DFT results

ordered Sc0.75Ga0.25N [Cmmm] by GGA-PBEsol -> Debye temperature from elastic constants 777.9 K
AlNbO4 [I41/a] by GGA-PBE -> Debye temperature from elastic constants 522.5 K